At the DFT-PBEsol level, Ni4AuAl3 (space group P4/mmm) shows a mean atomic volume of 12.2 Å^3/atom.

According to DFT-PBEsol, Sc$_3$SnO (scandium tin oxide) (space group No. 221) has a mean atomic volume of 17.0 Å^3/atom.